First-principles data

When Bi3ScS6 (bismuth scandium sulfide) (R-3) is calculated with HSE06 with spin-orbit coupling, the calculated band gap is 1.77 eV.
When Sr2HfO4 (strontium hafnium oxide) (P42/ncm) is calculated with DFT-HSE06, the calculated band gap is 5.41 eV.
When Zn3BeSe4 (zinc beryllium selenide) (I-42m) is calculated with HSE06 with spin-orbit coupling, the calculated band gap is 2.90 eV.
When OsMo17N36 (osmium molybdenum nitride) (Cm) is calculated with DFT-HSE06, the calculated band gap is 0.54 eV.
We ran DFT-HSE06 on AsEuRbSe3 (P21/c) and found that its calculated band gap is 1.77 eV.
When MgTe2O5 (Pbcn) is calculated with HSEsol, the calculated band gap is 3.29 eV.
We ran DFT-HSE06 on ilmenite-type magnesium metatitanate and found that its calculated band gap is 5.37 eV. When it is measured, the band gap is 3.7 eV (geikielite).
When Na5GaGe2 (P21/m) is calculated with DFT-HSE06, the calculated band gap is 0.40 eV.